DFT results

When Y7Ta3O18 (P-1) is calculated with r2SCAN shifted to the HSE06 gap, the refractive index at 589 nm (at 8° from c) is 2.04, the refractive index at 589 nm (at 8° from b) is 2.08 and the refractive index at 589 nm (nearly perpendicular to the bc plane) is 2.09.
When Ni2FeAsO6 (R3) is calculated with r2SCAN+U shifted to the HSE06 gap, the refractive index at 589 nm (across c) is 2.28 and the refractive index at 589 nm (along c) is 2.25.
We ran r2SCAN shifted to the HSE06 gap on SrAmO4 (No. 57) and found that its refractive index at 589 nm (along a) is 2.45, its refractive index at 589 nm (along b) is 2.72 and its refractive index at 589 nm (along c) is 3.07.
When CaNiCrO(PO4)2 (No. 62) is calculated with r2SCAN+U shifted to the HSE06 gap, the refractive index at 589 nm (along a) is 1.86, the refractive index at 589 nm (along b) is 1.78 and the refractive index at 589 nm (along c) is 1.96.
We ran r2SCAN+rVV10 shifted to the HSE06 gap on RhSCl (No. 156) and found that its refractive index at 589 nm (across c) is 3.47 and its refractive index at 589 nm (along c) is 2.77.
We ran r2SCAN+U shifted to the HSE06 gap on TlSrUBr6 (P-31c) and found that its refractive index at 589 nm (across c) is 1.89 and its refractive index at 589 nm (along c) is 1.86.
We ran r2SCAN+rVV10 shifted to the HSE06 gap on Ag3Br2Cl4 (No. 12) and found that its refractive index at 589 nm (along b) is 1.29, its refractive index at 589 nm (at 22° from a) is 1.89 and its refractive index at 589 nm (at 41° from c) is 2.42.
We ran r2SCAN+U shifted to the HSE06 gap on SrMg30CrO32 (No. 123) and found that its refractive index at 589 nm (across c) is 1.72 and its refractive index at 589 nm (along c) is 1.73.